RPBE//rev-vdW-DF2 predicts that the reaction Mo((CH3)3CN)2(N(CH3)2)2* → Mo((CH3)3CN)2(CH3NCH2)(N(CH3)2)* + H* on Mo(321) precovered with 9.0 NH per nm² (1.67 nm² cell) (remark: the layer rearranges into a higher form than its reference, and a lower one may exist; it may split as it lands; the search may have missed a lower arrangement of the layer; the reactant is unbound in this method, so this means little) has an ETS − EIS, with the adsorbed reactant as initial state of 0.54 eV. r²SCAN+rVV10//rev-vdW-DF2 gives cleavage of SiH2I2* into SiHI2* + H* on a CoSi2(111) slab terminated by Si and pre-covered by 3.4 acac per nm² (1.49 nm² cell, acac: acetylacetonate) (remark: the same calculation in rev-vdW-DF2 missed its lab check on clean surfaces' barriers; the surface itself rearranges; the layer rearranges into a lower form than its reference; the layer has a lower arrangement that the search missed; counts from the reactant's rearranged layer; the top may be too high, as its layer is in a higher form than the reactant's) an ETS − EIS, with the adsorbed reactant as initial state of 2.23 eV. rev-vdW-DF2 predicts that the reaction Rh(EtCp)(cod)* → Rh(cyclo[CH2CH2CHCHCH2CHCHCH])(EtCp)* + H* on Rh(211) precovered with 1.1 (EtCp) per nm² (1.78 nm² cell, cod: 1,5-cyclooctadiene) (remark: this method missed its lab check on clean surfaces' barriers; an adsorbate's ring lies on the surface, and has nearly left its metal) has an ETS − EIS, with the adsorbed reactant as initial state of 0.80 eV. r²SCAN+rVV10//rev-vdW-DF2 predicts that the surface dissociation step RuO3(OH)* + * → RuO4* + H* on Al/Ru-terminated RuAl(110) (remark: the same calculation in rev-vdW-DF2 missed its lab check; the slab's lower magnetic state isn't used) has an ETS − EIS, with the adsorbed reactant as initial state of 0.97 eV. r²SCAN+rVV10//rev-vdW-DF2 gives the reaction RuO(cymene)* → RuO* + cymene* on Ru(10-11) (cymene: p-cymene) (remark: the same calculation in rev-vdW-DF2 missed its lab check; an adsorbate's ring lies on the surface, and has nearly left its metal; the barrier may be far too high, as the path may not begin at the reactant's lowest pose) an ETS − EIS, with the adsorbed reactant as initial state of 0.87 eV. rev-vdW-DF2 gives the SiH2Cl–H bond-breaking step SiH3Cl* → SiH2Cl* + H* on Si-terminated NiSi2(111) with 1.7 PF3 nm⁻² preadsorbed (1.15 nm² of surface per periodic cell) (remark: this method missed its lab check on clean surfaces' barriers) an ETS − EIS, with the adsorbed reactant as initial state of 0.65 eV, a transition-state energy relative to the gas-phase reactant of 0.33 eV and an ETS(covered) − ETS(clean), both relative to the gas phase of 0.10 eV. rev-vdW-DF2 predicts that the reaction SiH2Cl2* → SiHCl2* + H* on Si-terminated C54-TiSi2(111) precovered with 15.4 F per nm² (1.36 nm² cell) (remark: this method missed its lab check on clean surfaces' barriers; the surface itself rearranges; the layer rearranges into a lower form than its reference; the layer has a lower arrangement that the search missed; counts from the reactant's rearranged layer; may include a further rebuilding of the surface) has an ETS − EIS, with the adsorbed reactant as initial state of 1.46 eV. rev-vdW-DF2 gives the reaction Ti(NH3)CpCl* → Ti(HCl)(NH2)(Cp)* on N/Ti-terminated TiN(100) (remark: this method missed its lab check; the path's real top is probably higher; probably too high; only an estimate, as no saddle converged; the top lies below the separated reactants or products) an ETS − EIS, with the adsorbed reactant as initial state of 1.90 eV. optB88-vdW//rev-vdW-DF2 predicts that Ir(acac)3* -> Ir(CH3C(O)CC(CH3)O)(acac)2* + H* on Ir(111), CO precoverage 3.7 per nm² (1.61 nm² cell, acac: acetylacetonate) (remark: the same calculation in rev-vdW-DF2 missed its lab check on clean surfaces' barriers) has an ETS − EIS, with the adsorbed reactant as initial state of 0.64 eV and an ETS(covered) − ETS(clean), both relative to the gas phase of 0.61 eV. r²SCAN+rVV10//rev-vdW-DF2 gives COH(ads) → CO(ads) + H(ads) on Al-terminated NiAl(100) (remark: the same calculation in rev-vdW-DF2 missed its lab check; only an estimate, as no saddle converged) an ETS − EIS, with the adsorbed reactant as initial state of 0.74 eV. r²SCAN+rVV10//rev-vdW-DF2 predicts that the reaction Al(Me-amd)I2* → AlI2* + Me-amd* on Al/Cu-terminated θ-CuAl2(101) (Me-amd: N,N'-dimethylacetamidinate) (remark: the same calculation in rev-vdW-DF2 missed its lab check; the top lies below the separated reactants or products) has an ETS − EIS, with the adsorbed reactant as initial state of 0.29 eV and a transition-state energy relative to the gas-phase reactant of -1.65 eV. r²SCAN+rVV10//rev-vdW-DF2 predicts that CF3C(O)CC(CF3)O loss from adsorbed Cu(CF3C(O)CC(CF3)O) to give Cu* + CF3C(O)CC(CF3)O* on Al/Cu-terminated η2-CuAl(001) (b < c < a setting) (remark: the same calculation in rev-vdW-DF2 missed its lab check; an earlier saddle may be higher) has an ETS − EIS, with the adsorbed reactant as initial state of 0.23 eV. rev-vdW-DF2 gives CH3C(CH2)O* → CH3C(CH)O* + H* on Pt(111) (remark: this method missed its lab check) an ETS − EIS, with the adsorbed reactant as initial state of 0.56 eV. optB88-vdW//rev-vdW-DF2 predicts that the reaction HF* → F* + H* on Al-terminated Ni2Al3(10-11) (remark: the same calculation in rev-vdW-DF2 missed its lab check) has an ETS − EIS, with the adsorbed reactant as initial state of 0.06 eV and a transition-state energy relative to the gas-phase reactant of -0.32 eV. r²SCAN+rVV10//rev-vdW-DF2 gives the reaction HfH(cyclo[CCHCHCHCH])Cp(NH)Cl* → HfH(cyclo[CCHCHCHCH])(NH)Cl* + (Cp)* on Hf/N-terminated HfN(100) (remark: the same calculation in rev-vdW-DF2 missed its lab check) an ETS − EIS, with the adsorbed reactant as initial state of 1.61 eV. rev-vdW-DF2 predicts that AlBr3* → AlBr2* + Br* over the clean Al-terminated D023-ZrAl3(110) surface (remark: this method missed its lab check) has an ETS − EIS, with the adsorbed reactant as initial state of 0.02 eV and a transition-state energy relative to the gas-phase reactant of -2.36 eV. rev-vdW-DF2 gives the reaction WO2Cl2* → WO2Cl* + Cl* on Si-terminated tetragonal WSi2(112) precovered with 5.6 I per nm² (1.24 nm² cell) (remark: this method missed its lab check on clean surfaces' barriers; the surface itself rearranges; the layer rearranges into a lower form than its reference; an adsorbed state may be short-lived; the saddle has no imaginary mode on a rigid slab; counts from the reactant's rearranged layer; the top may be too high, as its layer is in a higher form than the reactant's; may include a further rebuilding of the surface) an ETS − EIS, with the adsorbed reactant as initial state of 0.54 eV. optB88-vdW//rev-vdW-DF2 predicts that the SiH2Cl–H bond-breaking step SiH3Cl* → SiH2Cl* + H* on Si-terminated Mo3Si(110) with 3.7 PF3 nm⁻² preadsorbed (1.35 nm² of surface per periodic cell) (remark: the same calculation in rev-vdW-DF2 missed its lab check on clean surfaces' barriers; the layer rearranges into a higher form than its reference, and a lower one may exist) has an ETS − EIS, with the adsorbed reactant as initial state of 0.25 eV, a reverse barrier height, Eb,rev, from products at infinite separation on the surface of 0.33 eV, a transition-state energy relative to the gas-phase reactant of -0.56 eV and an ETS(covered) − ETS(clean), both relative to the gas phase of 0.70 eV. RPBE//rev-vdW-DF2 gives the reaction RuCl2(CO)3* → RuCl(CO)3* + Cl* on Ru/Si-terminated CsCl-type RuSi(110) precovered with 14.4 Si per nm² (0.97 nm² of surface per periodic cell) (remark: the surface itself rearranges) an ETS − EIS, with the adsorbed reactant as initial state of 0.54 eV, a transition-state energy relative to the gas-phase reactant of -0.49 eV and an ETS(covered) − ETS(clean), both relative to the gas phase of 0.50 eV. optB88-vdW//rev-vdW-DF2 predicts that the reaction SiHCl3* → SiCl3* + H* on Ni/Si-terminated NiSi(111) precovered with 1.9 (EtCp) per nm² (1.54 nm² cell) (remark: the same calculation in rev-vdW-DF2 missed its lab check on clean surfaces' barriers; the saddle is mainly another motion than the bond's breaking) has an ETS − EIS, with the adsorbed reactant as initial state of 0.36 eV. rev-vdW-DF2 predicts that F loss from SiHF3* to give SiHF2* and F* on the Si-terminated (210) facet of HfSi (axis convention b < c < a) (remark: this method missed its lab check) has an ETS − EIS, with the adsorbed reactant as initial state of 0.23 eV and a transition-state energy relative to the gas-phase reactant of -0.81 eV. RPBE//rev-vdW-DF2 gives CH3I(ads) → CH3(ads) + I(ads) on Si-terminated Mo5Si3(110) an ETS − EIS, with the adsorbed reactant as initial state of 0.76 eV and a transition-state energy relative to the gas-phase reactant of 0.63 eV. r²SCAN+rVV10//rev-vdW-DF2 gives SiHCl3* → SiCl3* + H* on Co/Si-terminated CoSi(100) with 3.2 Me-amd per nm² (1.56 nm² cell, Me-amd: N,N'-dimethylacetamidinate) (remark: the same calculation in rev-vdW-DF2 missed its lab check on clean surfaces' barriers; the layer has a lower arrangement that the search missed; a lower path may have been missed; the saddle is mainly another motion than the bond's breaking; the slab's lower magnetic state isn't used) an ETS − EIS, with the adsorbed reactant as initial state of 0.50 eV and a transition-state energy relative to the gas-phase reactant of -0.09 eV.